DFT results

When a free-standing (100) film of 8 cation layers cut from tetragonal (P42/nmc) Hf0.5Zr0.5O2 (indexed on a 3.6 × 3.6 × 5.2 Å cell, Hf and Zr in alternate planes, with 2 × (O replaced by 2 F) on each face per 37 Å² cell) is calculated with one-shot HSE06 on r2SCAN+rVV10 orbitals and geometries (remark: not checked against measurements; it may have no barrier to the lower form; only metastable; the k-mesh can miss a band edge), the electron affinity E_vac − EC (bulk EC, avg. of both faces) is 4.59 eV.